When monoclinic PtCuAl₄ (001) (C2/m) (21.1 Å thick film) is calculated with GGA-PBEsol, the work function is 4.52 eV.